Computed values

Formula	Symmetry	Case	Method	Result
monoclinic Ag1 O8 S2 Sc1(001) surface	C2/m	outermost layer half a plane of Ag, subsurface O	r2SCAN	displacement of surface silver atoms away from the middle of the slab -0.31 angstrom
monoclinic Cs3SbS4·H2O(010) surface	P2_1/c	outermost layer half a plane of S, subsurface Cs, Cs, H, Cs, HO, 3 S, Sb, Sb, 3 S, HO, Cs, H, Cs, Cs and 2 S	r²SCAN+rVV10	displacement of surface sulfur atoms away from the middle of the slab -0.08 angstrom
orthorhombic Cd1 Hg1 S2(010) surface	Pna2_1	outermost layer Cd1 Hg1 S2, subsurface Cd1 Hg1 S2	r²SCAN+rVV10	displacement of surface sulfur atoms away from the middle of the slab 0.11 angstrom; displacement of surface mercury atoms away from the middle of the slab -0.22 angstrom; displacement of surface cadmium atoms away from the middle of the slab -0.60 angstrom
LaCuZnP2	P3m1	(11-20) surface, ending in LaCuZnP2 over LaCuZnP2	r2SCAN	displacement of surface copper atoms away from the middle of the slab -0.45 angstrom; displacement of surface phosphorus atoms away from the middle of the slab 0.03 angstrom; displacement of surface lanthanum atoms away from the middle of the slab -0.01 angstrom; displacement of surface zinc atoms away from the middle of the slab -0.39 angstrom
orthorhombic Ag1 Ca2 Pt2(001) surface	Immm	outermost layer Ca, subsurface Pt2Ag	r2SCAN	displacement of surface calcium atoms away from the middle of the slab -0.18 angstrom
CaB2C2	I4/mcm	(001) surface, ending in half a plane of Ca over B2C2	r2SCAN	displacement of surface calcium atoms away from the middle of the slab -0.39 angstrom
AgMgSn2Te4	P2/m	(100) surface, ending in half a plane of AgMg over 2 Te	r²SCAN+rVV10	displacement of surface magnesium atoms away from the middle of the slab -0.99 angstrom; displacement of surface silver atoms away from the middle of the slab -1.29 angstrom
orthorhombic B4 Cr1(110) surface	Immm	outermost layer 2 B, subsurface Cr	r2SCAN	displacement of surface boron atoms away from the middle of the slab -0.11 angstrom
orthorhombic Al1 Co1 Ga2(110) surface	Cmcm	outermost layer Al, subsurface Co	r2SCAN	displacement of surface aluminum atoms away from the middle of the slab -0.39 angstrom
tetragonal Ca1 Ge1 Li2 O4(100) surface	I-42m	outermost layer 2 O, subsurface Li2CaGe	r2SCAN	displacement of surface oxygen atoms away from the middle of the slab -0.07 angstrom
rock-salt YBi	Fm-3m	(111) surface, ending in half a plane of Y over Bi	r²SCAN+rVV10	displacement of surface yttrium atoms away from the middle of the slab -0.60 angstrom
Ba3Al3P5	R-3c	(0001) surface, ending in 3 Ba over 3 P	r²SCAN+rVV10	displacement of surface barium atoms away from the middle of the slab -0.36 angstrom